Simulation summary

| formula | symmetry | case | method | remark | result |
|---|---|---|---|---|---|
| BiSc₅Se₂Te₇ | - | 2D slab | GGA-PBEsol | - | hole effective mass (harmonic mean over directions) 0.295 m_e |
| NaBiCl4 | - | sheet, +4% biaxial strain in its plane | PBEsol+D3 | - | E(ε) − E(0) 6.485 meV/atom; average in-plane stress (tensile positive) 0.653 N/m |
| In₃P₂Sb | I4̄m2, tetragonal | - | MS2 | doubtful: it includes the strain energy of another functional's geometry | formation enthalpy -0.15 eV/atom |
| ScPO₄ | I4̄, tetragonal | - | revPBE+D3(BJ)-ATM | - | B0 9 GPa |